Within r2SCAN, A15 V3Al is found to have a theoretical band gap of 0.0 eV. In the lab, it shows a band gap of 0 eV (A15, a metal, no gap).
Within HSE06, Mg2Ni3Si Laves phase is found to have a theoretical band gap of 0.0 eV.
Na2Mn3S4 (C222, No. 21) was studied in r2SCAN, where its theoretical band gap equals 2.2 eV.
Within HSE06, KTaSe3 (P63mc, No. 186) is found to have a theoretical band gap of 0.0 eV.
Pd6PtCd2Tl (Cmmm, No. 65) (treated as non-magnetic) was studied in r2SCAN, where its theoretical band gap equals 0.0 eV.
Within G0W0 with spin-orbit coupling, TlCd(NO2)3 (Cm) is found to have a theoretical band gap of 5.2 eV.
Within r2SCAN, NaRuAs (P4/nmm, No. 129) is found to have a theoretical band gap of 0.0 eV.
Na3As-type Na3P was studied in HSEsol, where its theoretical band gap equals 1.1 eV.
Within r²SCAN+U, MnTi6TeO16 (Pmmm, No. 47) is found to have a theoretical band gap of 1.0 eV.
Within HSE06, Hg11Br4Cl2 (C2/m, No. 12) is found to have a theoretical band gap of 1.7 eV.
Within HSE06, rhombohedral CsPbF3 is found to have a theoretical band gap of 4.8 eV.
rocksalt BaTe (Fm-3m, No. 225) was studied in r²SCAN+rVV10, where its theoretical band gap equals 1.9 eV.
Within HSE06, CsAuAs2 (R-3, No. 148) is found to have a theoretical band gap of 1.3 eV.
PdGa2S4 (P21/c, No. 14) was studied in HSE06 with spin-orbit coupling, where its theoretical band gap equals 2.6 eV.
Within r²SCAN+rVV10, Cs4Cu2Cd5Se8 (P-42m) is found to have a theoretical band gap of 1.2 eV.
monoclinic InSe was studied in HSE06, where its theoretical band gap equals 1.2 eV. When InSe (hexagonal) is measured, the band gap is 1.32 eV (30 K).